Computed values

Q: What does DFT (r2SCAN) give for the 119Sn Mössbauer spectrum of SnIrTi (space group F-43m, #216)?
A: The δ(Sn) relative to CaSnO3 or SnO2 is 1.47 mm/s and the Sn quadrupole splitting is 0.00 mm/s.

Q: What does DFT (r2SCAN) give for the 119Sn Mössbauer spectrum of SnRh2Ca (space group P4/mmm, #123)?
A: The δ(Sn) relative to CaSnO3 or SnO2 is 1.46 mm/s, the Sn quadrupole splitting is -0.74 mm/s, the Sn-site Vzz is 8.96 ×10²¹ V/m² and the Sn quadrupolar asymmetry parameter ηQ is 0.00.

Q: What does r2SCAN+rVV10 give for the 119Sn Mössbauer spectrum of Sn2PbBr6 (space group R-3m, #166)?
A: The δ(Sn) relative to CaSnO3 or SnO2 is 4.27 mm/s, the Sn quadrupole splitting is -0.18 mm/s, the Sn-site Vzz is 2.22 ×10²¹ V/m² and the Sn quadrupolar asymmetry parameter ηQ is 0.00.

Task: estimate the DFT (r2SCAN) result for the 119Sn Mössbauer spectrum of SnCu2La2Ge (space group P-6m2, #187).
Answer: δ(Sn) relative to CaSnO3 or SnO2 1.70 mm/s, Sn quadrupole splitting 0.11 mm/s, Sn-site Vzz -1.38 ×10²¹ V/m² and Sn quadrupolar asymmetry parameter ηQ 0.00

Q: What does DFT (r2SCAN) give for the 119Sn Mössbauer spectrum of Sn2HgSr4 (space group R-3m, #166)?
A: The δ(Sn) relative to CaSnO3 or SnO2 is 1.88 mm/s, the Sn quadrupole splitting is -0.06 mm/s, the Sn-site Vzz is 0.78 ×10²¹ V/m² and the Sn quadrupolar asymmetry parameter ηQ is 0.00.

Task: estimate the DFT (r2SCAN) result for the 119Sn Mössbauer spectrum of SnCo2La4 (space group Cc, #9).
Answer: δ(Sn) relative to CaSnO3 or SnO2 1.88 mm/s, Sn quadrupole splitting -0.53 mm/s, Sn-site Vzz 6.26 ×10²¹ V/m² and Sn quadrupolar asymmetry parameter ηQ 0.35

Task: estimate the r2SCAN+rVV10 result for the 119Sn Mössbauer spectrum of Ga2SnTe4 (space group Cccm).
Answer: δ(Sn) relative to CaSnO3 or SnO2 3.75 mm/s, Sn quadrupole splitting 0.28 mm/s, Sn-site Vzz 2.93 ×10²¹ V/m² and Sn quadrupolar asymmetry parameter ηQ 0.98

Task: estimate the DFT (r2SCAN) result for the 119Sn Mössbauer spectrum of SnIn8Ag2 (space group P-1, #2).
Answer: δ(Sn) relative to CaSnO3 or SnO2 2.59 mm/s, Sn quadrupole splitting 0.72 mm/s, Sn-site Vzz -8.48 ×10²¹ V/m² and Sn quadrupolar asymmetry parameter ηQ 0.33

Task: estimate the DFT (r2SCAN) result for the 119Sn Mössbauer spectrum of SnCuPt2 (space group I4/mmm, #139).
Answer: δ(Sn) relative to CaSnO3 or SnO2 1.20 mm/s, Sn quadrupole splitting 0.41 mm/s, Sn-site Vzz -5.00 ×10²¹ V/m² and Sn quadrupolar asymmetry parameter ηQ 0.00

Task: estimate the DFT (r2SCAN) result for the 119Sn Mössbauer spectrum of SnNiCa (space group Pnma, #62).
Answer: δ(Sn) relative to CaSnO3 or SnO2 1.79 mm/s, Sn quadrupole splitting -0.65 mm/s, Sn-site Vzz 7.85 ×10²¹ V/m² and Sn quadrupolar asymmetry parameter ηQ 0.02

Q: What does DFT (r2SCAN) give for the 119Sn Mössbauer spectrum of Sn2Sr6N (space group Fm-3m, #225)?
A: The δ(Sn) relative to CaSnO3 or SnO2 is 1.78 mm/s and the Sn quadrupole splitting is 0.00 mm/s.

Task: estimate the DFT (r2SCAN) result for the 119Sn Mössbauer spectrum of Mg8CoSn2 (space group C2/m).
Answer: δ(Sn) relative to CaSnO3 or SnO2 2.00 mm/s, Sn quadrupole splitting 0.20 mm/s, Sn-site Vzz -2.38 ×10²¹ V/m² and Sn quadrupolar asymmetry parameter ηQ 0.34

Task: estimate the DFT (r2SCAN) result for the 119Sn Mössbauer spectrum of SnPdTi2 (space group I4/mmm, #139).
Answer: δ(Sn) relative to CaSnO3 or SnO2 1.55 mm/s, Sn quadrupole splitting 1.00 mm/s, Sn-site Vzz -12.0 ×10²¹ V/m² and Sn quadrupolar asymmetry parameter ηQ 0.00

Task: estimate the r2SCAN+rVV10 result for the 119Sn Mössbauer spectrum of Ag3Sn2GeTe6 (space group C2/m).
Answer: δ(Sn) relative to CaSnO3 or SnO2 2.63 mm/s, Sn quadrupole splitting 0.05 mm/s, Sn-site Vzz -0.63 ×10²¹ V/m² and Sn quadrupolar asymmetry parameter ηQ 0.43

Task: estimate the DFT (r2SCAN) result for the 119Sn Mössbauer spectrum of SnIn2Mg8 (space group C2/m, #12).
Answer: δ(Sn) relative to CaSnO3 or SnO2 2.17 mm/s, Sn quadrupole splitting 0.32 mm/s, Sn-site Vzz -3.63 ×10²¹ V/m² and Sn quadrupolar asymmetry parameter ηQ 0.62

Q: What does DFT (r2SCAN) give for the 119Sn Mössbauer spectrum of Ti3Sn (space group Pmmn)?
A: The δ(Sn) relative to CaSnO3 or SnO2 is 1.50 mm/s, the Sn quadrupole splitting is -0.29 mm/s, the Sn-site Vzz is 3.15 ×10²¹ V/m² and the Sn quadrupolar asymmetry parameter ηQ is 0.88.